PET-OMAD-S (machine-learned potential) predicts that PdAuIn2 (space group Fm-3m) has a bulk modulus of 106 GPa.